DFT results

[r2SCAN+rVV10] atomic O adsorbed on bare Cu(110), coverage 0.93 per nm² (remark: this method missed its lab check): E_ads (negative for stable adsorption) = -4.68 eV, binding energy relative to ½ O2 (negative = more stable than ½ O2) = -1.84 eV
[ωB97X-D3(BJ)] gaseous MoCl(NMe2)⁻, sextet, anion of: chloro(dimethylamido)molybdenum (remark: a ground state's spin is unsure): interatomic distance d(Mo-Cl) = 2.474 angstrom, interatomic distance d(Mo-N) = 2.107 angstrom, bond angle ∠(Cl–Mo–N) = 180 °
[a collision-limit estimate on PBE0-D3(BJ)] the gas-phase reaction InCl2(OSiMe3) → InCl2 + OSiMe3 (remark: not checked against measurements): maximum possible log10 k∞ at 200 °C, k∞ in s⁻¹ = -18.0, maximum possible log10 k∞ at 300 °C, k∞ in s⁻¹ = -11.4, maximum possible log10 k∞ at 400 °C, k∞ in s⁻¹ = -6.7
[PBE0-D3(BJ)] the gas-phase reaction CrO2(OtBu)2 → CrO2(OtBu) + OtBu (remark: not checked against measurements): BDE_298 = 289.0 kJ/mol, reaction entropy ΔSr (298 K, 1 bar) = 223 J/(mol K)
[r2SCAN-D4//ωB97X-D3(BJ)] gas-phase dissociative electron attachment e⁻ + AlMe2(OEt) → AlMe2⁻ + OEt (remark: not checked against measurements; a structure keeps a stray imaginary mode): thermochemical threshold Eth(0 K) = 3.97 eV
[RPBE] Cl substituting for Sc at the Σ11 (113)[1-10] symmetric tilt grain boundary in L12 Al3Sc, solute coverage 0.9 atoms/nm² (remark: not checked against measurements): E_seg (best site, relative to the matching site in bulk Al3Sc, negative if bound) = -1.42 eV
[HSE06 on r2SCAN geometries] amorphous InGaO_x (In/Ga = 3/1), O atom (bonded to 4 In; 3.73 Å from the defect) at interstitial H (charge -1; as H on metal; nearest metals In at 1.8 Å, In at 2.0 Å, Ga at 2.8 Å, In at 3.0 Å and Ga at 3.7 Å) (remark: such values missed their lab check; a learned potential made the glass; usually not the lowest form at this charge): ¹⁷O C_Q = -1.66 MHz
[HSE06 on r2SCAN+rVV10 geometries] 4-layer stack of BN in Ab Bc Ab Ba stacking, stacking listed bottom to top, anions in uppercase (remark: not checked against measurements): layer 1 contribution to the CBM (layers counted from the bottom) = 8 %, layer 2 contribution to the CBM (layers counted from the bottom) = 44 %, layer 3 contribution to the CBM (layers counted from the bottom) = 35 %, layer 4 contribution to the CBM (layers counted from the bottom) = 13 %
[rev-vdW-DF2//r2SCAN+rVV10] Si(111), with one H on each top Si atom, etch step (*Si)Ge(OH)3 → *Si(OH) + Ge(OH)2(g) (Ge(OH)2 leaving), 1.15 nm² cell (remark: r2SCAN+rVV10 missed its lab check on barriers): barrier height = 0.92 eV, activation energy of the reverse reaction, measured from the adsorbed products = 1.10 eV
[harmonic transition-state theory on rev-vdW-DF2] reaction of adsorbed W(OH) with adsorbed H to give adsorbed W and adsorbed H2O on the (110) surface of tungsten (remark: this method missed its lab check on barriers; the saddle is only one stage's, and another may be higher; DFT didn't follow the whole path): log10 of the forward rate coefficient in s⁻¹ per surface site at 200 °C, for unit coverages of the reactants = -7.7, log10 of the forward rate coefficient in s⁻¹ per surface site at 300 °C, for unit coverages of the reactants = -3.9, log10 of the forward rate coefficient in s⁻¹ per surface site at 400 °C, for unit coverages of the reactants = -1.2, log10 kb (s⁻¹ per site, unit coverages) at 300 °C = 9.8
[r2SCAN+rVV10] OH-terminated α-cristobalite SiO2(101) with 4.9 single Si-OH groups per nm², band of the O-H stretch of hydrogen-bonded OH bonded to Si (the higher in wavenumber of 2 such; one mode per cell) at the reacting site after the step O-H* + SiMe2(NMe2)2 → O-SiMe2(NMe2)* + HNMe2, 1.6 nm² supercell (remark: the product may have lower forms): average length of the stretching bonds = 0.976 angstrom, longitudinal interatomic force constant (Cartesian IFC) of the bond = 44.0 eV/Å², HB length (H...O) = 2.07 angstrom
[PBEsol on HSE06 geometries] baddeleyite-type hafnium dioxide, Vac_O–F_O complex, charge -2, spin 1/2, on the O site with 4 Hf at a mean 2.20 Å and the O site with 3 Hf at a mean 2.08 Å, about C1 symmetry, nucleus: O with 4 Hf at 2.10 to 2.26 Å, 2.2 Å from the atom with the most spin: ¹⁷O A_iso = -0.92 MHz, ¹⁷O dipolar hyperfine coupling T (A∥ = a_iso + 2T) = -2.47 MHz, ¹⁷O CQ = -0.93 MHz, net spin within the atom's Voronoi cell = 0.041 electrons
[ωB97X-D3(BJ)] gas-phase addition of Si2H6 to MoO2Br2 to form MoO(SiH3O)(SiH3)Br2: product Si-Si distance (bond broken in the reaction) = 4.75 angstrom, Mayer bond order of the broken Si–Si bond in the product = 0.00, new Mo–Si bond length in the product = 2.58 angstrom, Mayer bond order (MBO) of the newly formed Mo–Si bond in the product = 0.87, new Si–O bond length in the product = 1.67 angstrom, Mayer bond order (MBO) of the newly formed Si–O bond in the product = 0.97
[r2SCAN ΔSCF on r2SCAN+rVV10 geometries] β-Si3N4(0001) with 6.0 NH2 and 6.0 NH per nm², Si atom (in C4H12NSi; bonded to 2 H and N, and to N of the surface) of the adsorbed product of the step N-H* + SiH2(NEt2)2 → N-SiH2(NEt2)* + HNEt2, coverage 0.67 per nm² (remark: not checked against measurements; the product may have lower forms): core-level Si 2p3/2 binding-energy shift (relative to Si bonded to 2 H and 2 N in gaseous SiH2(NEt2)2) = -1.10 eV, initial-state part of the Si 2p3/2 shift (relative to Si bonded to 2 H and 2 N in gaseous SiH2(NEt2)2) = -0.19 eV, final-state (screening) part of the Si 2p3/2 shift (relative to Si bonded to 2 H and 2 N in gaseous SiH2(NEt2)2) = -0.91 eV
[PBE0-D3(BJ)//ωB97X-D3(BJ)] gas-phase dissociative electron attachment e⁻ + Se(OH)(OEt) → Se(OH) + OEt⁻ (remark: not checked against measurements): thermochemical threshold Eth(0 K) = 0.82 eV
[GGA-PBEsol] w-AlN:Sc with Sc at 33.3% of cation sites, (0001)-oriented film at -1% biaxial strain, single Al32Sc16N48 special quasirandom structure (remark: the same calculation in r2SCAN+rVV10 missed its lab check): electromechanical coupling coefficient k_t² = 17.4 %